Computed values

Crystal; Symmetry; Case; Theory; Remark; Work function [eV]; measured
(301)-oriented Co surface; Fm3̄m; unreconstructed, vicinal to (100); RPBE on rescaled PBEsol geometries; not checked against measurements; 4.12; Co (fcc, Fm-3m): work function = 5 eV